First-principles data

r²SCANh predicts that Hf1 O12 Y4 Zr2 (space group P1̄) (remark: doubtful: it includes the strain energy of another functional's geometry) has a formation energy referenced to the P1̄ phases of Y₄Zr₃O₁₂ and Y₄Hf₃O₁₂ of -3.523 meV atom⁻¹.